Computed values

formula  space group  method  result
Pt2NiGa  Pmmn  r2SCAN  formation energy per atom -0.4 eV atom⁻¹
CrSi₂P₄(0001)  R3m  r2SCAN  ionization potential (IP) 5.7 eV